Calculated properties

GFN1-xTB (tight binding) gives hexagonal ordered Ta$_{0.25}$Nb$_{0.75}$S$_{2}$ (P$\bar{6}$m2) a lowest zone-centre optic mode frequency (negative when imaginary) of -42.06 cm⁻¹.
PBEsol gives BaSrHf2O6 (Fm-3m) a B$_{0}$ of 175 GPa.
HSE06@PBE predicts that trigonal AlGa$_{2}$BN$_{4}$ (P3m1) has a calculated electronic band gap of 4.30 eV.
PBEsol gives Hg2GaBC2 (P-6m2) (remark: doubtful) a formation energy per atom of 0.96 eV per atom.